First-principles data

harmonic transition-state theory on RPBE//rev-vdW-DF2 gives the reaction Mo(CH3)Cl4* + H* → MoCl4* + CH4* on the Mo(321) surface (remark: the barrier may be far too high, as the path may not begin at the reactant's lowest pose) a 200 °C forward rate constant per site at unit coverages, log10(k/s⁻¹) of -3.3, a 300 °C forward rate constant per site at unit coverages, log10(k/s⁻¹) of -0.5, a 400 °C forward rate constant per site at unit coverages, log10(k/s⁻¹) of 1.4 and a base-10 logarithm of the per-site reverse rate constant in s⁻¹ at 300 °C and unit coverages of -3.1.
harmonic transition-state theory on rev-vdW-DF2 gives the reaction Ru(cyclo[C(CHCH3)CHCHCHCH])(EtCp)* → Ru(EtCp)* + cyclo[C(CHCH3)CHCHCHCH]* on Ru(10-11) (remark: this method missed its lab check on barriers; close to its periodic image, so may depend on the cell's size; no saddle, and the path may rise further) a decadic logarithm of the forward rate coefficient in s⁻¹ at 200 °C of -0.3, a decadic logarithm of the forward rate coefficient in s⁻¹ at 300 °C of 2.2, a decadic logarithm of the forward rate coefficient in s⁻¹ at 400 °C of 3.9 and a base-10 logarithm of the per-site reverse rate constant in s⁻¹ at 300 °C and unit coverages of -4.5.